{"compound": "CaCu2S2", "space_group": "P-3m1", "method": "r2SCAN + spin-orbit coupling", "VB spin splitting [meV]": 0.00, "valence-band spin-splitting constant [eV Å]": 0.00, "energy separation of the spin-split conduction bands [meV]": 0.00, "spin-splitting parameter α of the conduction band [eV Å]": 0.00}
{"compound": "NbOI₂", "space_group": "C2", "method": "r2SCAN + spin-orbit coupling", "VB spin splitting [meV]": 13, "valence-band spin-splitting constant [eV Å]": 0.15, "energy separation of the spin-split conduction bands [meV]": 8, "spin-splitting parameter α of the conduction band [eV Å]": 0.09}
{"compound": "Sc₂OCl₃", "space_group": "C2/m", "method": "r2SCAN + spin-orbit coupling", "VB spin splitting [meV]": 0.00, "valence-band spin-splitting constant [eV Å]": 0.00, "energy separation of the spin-split conduction bands [meV]": 0.00, "spin-splitting parameter α of the conduction band [eV Å]": 0.00}
{"compound": "ZnAl₂Te₄ (zinc aluminum telluride)", "space_group": "P4̄2m", "method": "r2SCAN + spin-orbit coupling", "VB spin splitting [meV]": 0.00, "valence-band spin-splitting constant [eV Å]": 0.06, "energy separation of the spin-split conduction bands [meV]": 0.00, "spin-splitting parameter α of the conduction band [eV Å]": 0.12}
{"compound": "In₇RhGeO₈", "space_group": "F4̄3m", "method": "r2SCAN + spin-orbit coupling", "VB spin splitting [meV]": 0.00, "energy separation of the spin-split conduction bands [meV]": 0.00}
{"compound": "Au₂SiTe₃", "space_group": "Cc", "method": "r2SCAN + spin-orbit coupling", "VB spin splitting [meV]": 110, "energy separation of the spin-split conduction bands [meV]": 120}
{"compound": "KHg(CN)₂Cl·H₂O", "space_group": "Pnma", "method": "r2SCAN + spin-orbit coupling", "VB spin splitting [meV]": 0.00, "valence-band spin-splitting constant [eV Å]": 0.00, "energy separation of the spin-split conduction bands [meV]": 0.00, "spin-splitting parameter α of the conduction band [eV Å]": 0.00}
{"compound": "ordered Sr₀.₅Ca₀.₅H₂", "space_group": "Pnma", "method": "r2SCAN + spin-orbit coupling", "VB spin splitting [meV]": 0.00, "valence-band spin-splitting constant [eV Å]": 0.00, "energy separation of the spin-split conduction bands [meV]": 0.00, "spin-splitting parameter α of the conduction band [eV Å]": 0.00}
{"compound": "AlI₂Cl", "space_group": "Cm", "method": "r2SCAN + spin-orbit coupling", "VB spin splitting [meV]": 5, "valence-band spin-splitting constant [eV Å]": 0.23, "energy separation of the spin-split conduction bands [meV]": 10, "spin-splitting parameter α of the conduction band [eV Å]": 0.47}
{"compound": "ordered AlSeI₀.₅Br₀.₅", "space_group": "Cm", "method": "r2SCAN + spin-orbit coupling", "VB spin splitting [meV]": 0.00, "valence-band spin-splitting constant [eV Å]": 0.11, "energy separation of the spin-split conduction bands [meV]": 1}
{"compound": "CsTlSe (cesium thallium selenide)", "space_group": "P4/nmm", "method": "r2SCAN + spin-orbit coupling", "VB spin splitting [meV]": 0.00, "valence-band spin-splitting constant [eV Å]": 0.00, "energy separation of the spin-split conduction bands [meV]": 0.00, "spin-splitting parameter α of the conduction band [eV Å]": 0.00}
{"compound": "Ca₈N₄S", "space_group": "F4̄3m", "method": "r2SCAN + spin-orbit coupling", "VB spin splitting [meV]": 0.00, "energy separation of the spin-split conduction bands [meV]": 0.00}
{"compound": "Rb₂O₂H₂SeCl₄", "space_group": "Cmc2₁", "method": "r2SCAN + spin-orbit coupling", "VB spin splitting [meV]": 0.00, "energy separation of the spin-split conduction bands [meV]": 0.00}
{"compound": "C₂₄H₃₀N₆O₆S₄", "space_group": "P1̄", "method": "r2SCAN + spin-orbit coupling", "VB spin splitting [meV]": 0.00, "valence-band spin-splitting constant [eV Å]": 0.00, "energy separation of the spin-split conduction bands [meV]": 0.00, "spin-splitting parameter α of the conduction band [eV Å]": 0.00}
{"compound": "Ba₂H₂O", "space_group": "Ibam", "method": "r2SCAN + spin-orbit coupling", "VB spin splitting [meV]": 0.00, "valence-band spin-splitting constant [eV Å]": 0.00, "energy separation of the spin-split conduction bands [meV]": 0.00, "spin-splitting parameter α of the conduction band [eV Å]": 0.00}
{"compound": "SnS (tin sulfide)", "space_group": "P4/m", "method": "r2SCAN + spin-orbit coupling", "VB spin splitting [meV]": 0.00, "valence-band spin-splitting constant [eV Å]": 0.00, "energy separation of the spin-split conduction bands [meV]": 0.00, "spin-splitting parameter α of the conduction band [eV Å]": 0.00}